{"formula": "Hf3Te2SH3Br3", "sg": "Cm", "xc": "MACE-MPA-0+D3(BJ) (machine-learned potential)", "modulus of rigidity (Hill average) [GPa]": 29.09, "modulus of elasticity (Hill average) [GPa]": 70.99, "highest Gamma-point phonon wavenumber of the calculated cell [1/cm]": 1166, "ΔH_mix relative to HfSHBr (R3m) and HfTeHBr (R3m) [meV per atom]": 4.553, "ν_VRH": 0.220}
{"formula": "hexagonal GeSi3", "sg": "P-6m2", "case": "biaxially strained by -1% in the (0001) plane", "xc": "r²SCAN", "length of lattice vector a [Å]": 3.827, "lattice parameter c [Å]": 12.82, "mass density [g/cm3]": 3.204, "nearest-neighbor distance averaged over all atoms [Å]": 2.354, "shortest Si–neighbor distance in the first coordination shell [Å]": 2.347, "maximum distance from Si to its first-shell neighbors [Å]": 2.409}
{"formula": "orthorhombic BaMgC4", "sg": "Cmmm", "xc": "SCAN", "ΔHf [eV per atom]": 0.2}
{"formula": "tetragonal TaNiGa", "sg": "I4mm", "xc": "r2SCAN+rVV10", "resistivity–mean free path product in the basal plane [10⁻¹⁶ Ω m²]": 10.62, "c-axis resistivity–mean free path product [10⁻¹⁶ Ω m²]": 10.83}
{"formula": "trigonal LaCu2InO4", "sg": "P-3m1", "xc": "r2SCAN+D3(BJ)-ATM", "cell volume per atom [Å^3/atom]": 16}
{"formula": "Cd2TaAlB8", "sg": "P6/mmm", "xc": "HSE", "ΔHf [eV per atom]": 0.0}
{"formula": "rhombohedral Na3VH6", "sg": "R-3", "xc": "PET-OMat-S (machine-learned potential)", "remark": "without LO-TO splitting", "ω_max(Γ) [1/cm]": 1544}
{"formula": "α-AgGaO2", "sg": "R-3m", "xc": "GGA-PBEsol", "optical transition energy (median) [eV]": 4.863}
{"formula": "rhombohedral BeCd4S2Te3", "sg": "R3m", "xc": "GGA-PBEsol", "cell volume per atom [Å^3/atom]": 28}
{"formula": "monoclinic Ca4PCl5", "sg": "C2/m", "xc": "WC", "cell volume per atom [Å^3/atom]": 27}
{"formula": "orthorhombic BaSrMg4", "sg": "Imm2", "xc": "PET-OMat-S (machine-learned potential)", "remark": "without LO-TO splitting", "ω_max(Γ) [1/cm]": 198}
{"formula": "tetragonal YPt2Si2", "sg": "I4/mmm", "xc": "HSE", "lowest ω_opt(Γ) (< 0 if imaginary) [1/cm]": 57.64}
{"formula": "orthorhombic Mg2ZnIn", "sg": "Cmmm", "xc": "r²SCAN", "average vF [10⁵ m/s]": 11.23, "Drude ħω_p (rms average over x, y and z) [eV]": 8.806, "orientation-averaged ρλ product [10⁻¹⁶ Ω m²]": 8.696}
{"formula": "Mg2SiGeO6", "sg": "R3", "xc": "DFT-LDA", "remark": "doubtful: it includes the strain energy of another functional's geometry", "ΔH_mix relative to MgGeO3 (R-3) and MgSiO3 (R-3) [meV per atom]": 5.667}
{"formula": "tetragonal Ga6AlN7", "sg": "I-4m2", "xc": "GGA-PBEsol", "bulk elastic modulus [GPa]": 190}
{"formula": "monoclinic IrSbP", "sg": "P21/c", "case": "biaxially strained by -3% in the (001) plane", "xc": "GGA-PBEsol", "remark": "doubtful", "mean high-frequency relative permittivity": 18.60, "polarization-averaged long-wavelength refractive index": 4.313}
{"formula": "Ba2AlGa3Se8", "sg": "Pm", "xc": "r²SCAN", "static dielectric constant": 9}
{"formula": "cubic Cu7Ge", "sg": "Fm-3m", "xc": "r2SCAN+SOC", "cell volume per atom [Å^3/atom]": 12}
{"formula": "rhombohedral LiMoCl6", "sg": "R-3", "xc": "GGA-PBEsol", "net magnetic moment μ [μB/atom]": 0.1}
{"formula": "B20 PtAl", "case": "biaxially strained by -1.6% in the (111) plane", "xc": "GGA-PBEsol", "remark": "without LO-TO splitting", "ω_max(Γ) [1/cm]": 360}
{"formula": "orthorhombic BaCaIrAgN", "sg": "Imma", "case": "biaxially strained by +0.5% in the (001) plane", "xc": "GGA-PBEsol", "remark": "without LO-TO splitting", "ω_max(Γ) [1/cm]": 855}
{"formula": "tetragonal Cd2HfZn3", "sg": "P4/mmm", "xc": "PET-OMAD-S (machine-learned potential)", "remark": "without LO-TO splitting", "ω_max(Γ) [1/cm]": 169}
{"formula": "orthorhombic W2Ta", "sg": "Cmmm", "xc": "HSEsol", "calculated band gap [eV]": 0.0}
{"formula": "cubic Mn3Si", "sg": "Pm-3m", "xc": "r²SCAN", "net magnetic moment μ [μB/atom]": 1.8}
{"formula": "CdNb2O6", "sg": "C2/m", "xc": "HSE", "ΔHf [eV per atom]": -2.4}
{"formula": "cubic TiAuGa", "sg": "F-43m", "xc": "PET-OMAD-S (machine-learned potential)", "lowest ω_opt(Γ) (< 0 if imaginary) [1/cm]": 185.9, "average lattice thermal conductivity at 300 K [W/m-K]": 20.41, "Tr(κL)/3 at 300 K with zero isotopic mass variance [W/m-K]": 20.57}
{"formula": "rhombohedral Ba2CuZn", "sg": "R3m", "xc": "r2SCAN+D3(BJ)", "electronic density of states near the Fermi level (within about 0.2 eV) [states/eV per atom]": 0.861, "average vF [10⁵ m/s]": 3.796}
{"formula": "rhombohedral ZnPbAs2", "sg": "R3m", "xc": "r²SCAN", "remark": "doubtful; metallic, and in good metals electrons carry most of the heat; the lattice part leaves out scattering by electrons, so may be too high", "lattice thermal conductivity parallel to c (300 K) [W/m-K]": 7.310}
{"formula": "tetragonal LaRu2Ga2B", "sg": "P4/mmm", "xc": "GGA-PBEsol", "ΔHf [eV per atom]": -0.6}
{"formula": "BaSr3Br4I4", "sg": "I4mm", "xc": "PET-OMat-S (machine-learned potential)", "remark": "doubtful: the cell and its end members may not have kept one structure", "ΔH_mix relative to BaBrI (P4/nmm) and SrBrI (P4/nmm) [meV per atom]": 4.056}
{"formula": "rhombohedral CsScS2", "sg": "R-3m", "xc": "evGW0@r2SCAN", "calculated band gap [eV]": 3.5}
{"formula": "tetragonal LiAu", "sg": "P4/mmm", "case": "3/3 superlattice", "xc": "vdW-DF2", "cell volume per atom [Å^3/atom]": 21}